When GaPd₅Sb (space group #123) is calculated with r2SCAN meta-GGA, the volume per atom is 16.5 Å3/atom.